crystal & case & method & remark & result \\
\hline
a Si dangling bond (backed by three N) with added SH near the interface of Si3N4 on the polar faces of GaN & 5.1 Å into the amorphous Si3N4 from interface 2, the N face, (000-1), of GaN against Si3N4 & HISS & one site in one model; the site was built around H, so may be tight; a lower structure may be missing; the passivant also bonds to other atoms; its rebonding leaves an atom further out short of a bond; its depth differs with its charge; not checked against measurements & passivation reaction energy (negative if exothermic) exchanging atoms with orthorhombic S8 and H2 molecules (Fermi level at mid-gap of GaN) -1.74 eV; H$_2$S-based passivation reaction energy with 1/2 H$_2$ by-product (negative if exothermic), Fermi energy at mid-gap of GaN -1.24 eV \\
As dangling bond (backed by one Al, one Ga and one In) with added SH near the interface of Al2O3 on As-terminated In0.5Ga0.5As(001) & 0.8 Å into the In0.5Ga0.5As from interface 2, the lower As-terminated (001) face of In0.5Ga0.5As against Al2O3 & DFT-r2SCAN & one site in one model; the defect moves or rebonds away from this site; the site was built around H, so may be tight; a lower structure may be missing; the passivant also bonds to other atoms; includes a wider rearrangement of the stack; a nearby site is lower; a lower state of another sort isn't counted; not checked against measurements & passivation reaction energy (negative if exothermic) exchanging atoms with orthorhombic S8 and H2 molecules (Fermi level at mid-gap of In0.5Ga0.5As) -0.52 eV; H$_2$S-based passivation reaction energy with 1/2 H$_2$ by-product (negative if exothermic), Fermi energy at mid-gap of In$_{0.5}$Ga$_{0.5}$As -0.24 eV \\